First-principles data

Task: estimate the r²SCAN+rVV10 with HSE06 band edges result for P21/m ZrTe3(001) on Fd-3m ZnAl2O4(110) (remark: this method failed a lab check: a barrier's change between two metals on one substrate).
Answer: E_c − E_F at the interface 3.08 eV and E_F − E_v at the interface 2.96 eV

Q: What does r²SCAN+rVV10 give for Pm-3m Na3OCl(110) on Fd-3m Si(110)?
A: The work of separation is 0.990 J/m^2, the smallest cross-interface atomic separation is 1.60 angstrom and the interface dipole (ID) is -2.49 eV.

Q: What does r²SCAN+rVV10 give for a film of Sn(110) on Co2FeSi(100)?
A: The work of separation is 3.12 J/m^2, the smallest cross-interface atomic separation is 2.51 angstrom and the work function of the film minus that of the substrate is 0.258 eV.

Q: What does r²SCAN+rVV10 give for a film of Au(100) on Hf2N2S(01-11)?
A: The smallest cross-interface atomic separation is 2.15 angstrom and the interface dipole (ID) is 0.557 eV.

Q: What does r²SCAN+rVV10 give for P213 CoSi(111) on P-3m1 SrZn2P2(0001) (remark: this method failed a lab check: work of separation)?
A: The work of separation is 2.03 J/m^2.

Q: What does r²SCAN+rVV10 give for a film of La2SiO5(10-1) on Ca4P2O(110)?
A: The work of separation is 0.707 J/m^2, the smallest cross-interface atomic separation is 2.25 angstrom and the interface dipole (ID) is 0.692 eV.

Task: estimate the r²SCAN+rVV10 with HSE06 band edges result for Cmcm Hf3AlN(001) on R-3m RbSmSe2(0001) (remark: this method failed a lab check: a barrier's change between two metals on one substrate; 4f levels left out).
Answer: E_c − E_F at the interface 2.46 eV and E_F − E_v at the interface 0.0478 eV

Q: What does r²SCAN+rVV10 with HSE06 band edges give for a MgAu(110)/MgO(100) Schottky contact, lattice match 2 (remark: this method failed a lab check: a barrier's change between two metals on one substrate)?
A: The E_c − E_F at the interface is 3.34 eV and the E_F − E_v at the interface is 3.35 eV.

Task: estimate the HSE06+SOC result for In0.0625Al0.9375As/GaAs on Al0.625Ga0.375As(001).
Answer: conduction band offset E_c(second layer) − E_c(first layer) -0.139 eV, valence band offset E_v(first layer) − E_v(second layer) -0.515 eV, calculated energy gap of the first layer 1.94 eV and calculated energy gap of the second layer 1.28 eV

Task: estimate the r²SCAN+rVV10 with HSE06 band edges result for 1L-PtSe2 contacted by Ru(10-11) (remark: the sheet didn't stay whole; this method failed a lab check: a barrier's change between two contacts, against spectra).
Answer: E_c − E_F at the interface 1.20 eV and E_F − E_v at the interface 0.539 eV

Task: estimate the r²SCAN+rVV10 with HSE06 band edges result for Pmmn CuTe(001) on F-43m AlAs(110) (remark: this method failed a lab check: a barrier's change between two metals on one substrate).
Answer: E_c − E_F at the interface 1.45 eV and E_F − E_v at the interface 0.531 eV

Q: What does r²SCAN+rVV10 give for Pm-3m NbRh3(100) on Fm-3m TiC(100)?
A: The work of separation is 3.81 J/m^2, the smallest cross-interface atomic separation is 2.06 angstrom and the work function of the film minus that of the substrate is 0.282 eV.

Task: estimate the r²SCAN+rVV10 with HSE06 band edges result for SrAgP(10-12) on CaMg2N2(10-11).
Answer: valence band offset E_v(film) − E_v(substrate) 1.27 eV and conduction band offset E_c(film) − E_c(substrate) -1.09 eV

Task: estimate the r²SCAN result for Ba3 Mg1 Nb1 O9 Ta1 (P3m1).
Answer: ρ 6.89 g cm⁻³, energy relative to competing phases 0 meV per atom and cohesive energy 6.45 eV per atom

Task: estimate the r²SCAN+rVV10 result for a film of hexagonal C(0001) on LaPd3(100).
Answer: work of separation 0.791 J/m^2, smallest cross-interface atomic separation 2.90 angstrom and work function of the film minus that of the substrate 1.24 eV

Q: What does r²SCAN+rVV10 give for a film of GaSb(110) on CuInO2(01-12)?
A: The work of separation is 1.05 J/m^2, the smallest cross-interface atomic separation is 1.96 angstrom and the interface dipole (ID) is 0.367 eV.

Task: estimate the r²SCAN+rVV10 result for a film of HfS3(001) on BiTaO4(010).
Answer: work of separation 0.254 J/m^2, smallest cross-interface atomic separation 3.36 angstrom and interface dipole (ID) -0.124 eV

Q: What does r²SCAN+rVV10 with HSE06 band edges give for KBr(110) on BaNiO3(11-20)?
A: The valence band offset E_v(film) − E_v(substrate) is 0.529 eV and the conduction band offset E_c(film) − E_c(substrate) is 2.85 eV.

Task: estimate the a dielectric-dependent hybrid+SOC result for a β-Al0.5In0.25Ga1.25O3/β-Ga0.5Al1.5O3 heterostructure, (−201) orientation, at the in-plane lattice constant of β-Al0.5Ga1.5O3.
Answer: conduction band offset E_c(second layer) − E_c(first layer) 0.963 eV, calculated energy gap of the first layer 5.24 eV and calculated energy gap of the second layer 6.79 eV

Q: What does r²SCAN give for Ca in Ag at 750 K?
A: The segregation free energy at grain boundaries (ΔF_seg) is -0.431 eV, the E_seg,min is -0.700 eV and the volume change per dissolved impurity atom is 10.4 Å^3.

Task: estimate the r²SCAN+rVV10 with HSE06 band edges result for hexagonal CdS(10-10) on CsO(013), lattice match 2.
Answer: valence band offset E_v(film) − E_v(substrate) -1.70 eV and conduction band offset E_c(film) − E_c(substrate) -2.73 eV

Task: estimate the r²SCAN+rVV10 result for Sb(0001)/LaScO3(001) (orthorhombic perovskite type).
Answer: film–substrate separation 2.70 angstrom

Q: What does r²SCAN+rVV10 give for a film of BaSiF6(10-10) on NaF(100)?
A: The work of separation is 0.335 J/m^2, the smallest cross-interface atomic separation is 2.19 angstrom and the interface dipole (ID) is 0.747 eV.

Q: What does r²SCAN+rVV10 give for a film of LaMg3(111) on ThSiO4(110) (remark: this method failed a lab check: work of separation)?
A: The work of separation is 1.32 J/m^2.

Q: What does r²SCAN+rVV10 give for Cd(0001)/In2O3(0001) (corundum structure)?
A: The film–substrate separation is 1.94 angstrom.

Task: estimate the r²SCAN+rVV10 result for a film of RuO2(110) on TaSb2(20-1), lattice match 2.
Answer: work of separation 1.53 J/m^2, smallest cross-interface atomic separation 1.87 angstrom and work function of the film minus that of the substrate 0.706 eV

Q: What does r²SCAN+rVV10 give for a film of ScAl3(100) on bcc W(110), lattice match 2?
A: The work of separation is 4.15 J/m^2, the smallest cross-interface atomic separation is 2.55 angstrom and the work function of the film minus that of the substrate is -0.502 eV.

Task: estimate the r²SCAN+rVV10 with HSE06 band edges result for BAs(110) on Ag2MoO4(110).
Answer: valence band offset E_v(film) − E_v(substrate) 2.02 eV and conduction band offset E_c(film) − E_c(substrate) 0.283 eV

Task: estimate the r²SCAN+rVV10 result for a film of CaI2(0001) on Si(110), lattice match 2.
Answer: work of separation 0.193 J/m^2, smallest cross-interface atomic separation 3.89 angstrom and interface dipole (ID) -0.266 eV

Q: What does r²SCAN give for the (102) surface of UNiAs2 (P4/nmm)?
A: The surface energy per unit area is 1.13 J/m^2.

Q: What does r²SCAN give for a PtSi3 gate electrode on a-HfSiO4 (remark: a learned potential made the glass; this method failed a lab check: effective work function on HfO₂)?
A: The effective work function of the metal on the dielectric is 4.25 eV.

Q: What does r²SCAN+rVV10 give for Pm-3m Rb3AuO(100) on I4mm BaSrTi2O6(110) [perovskite (100)], fit 2?
A: The smallest cross-interface atomic separation is 1.74 angstrom.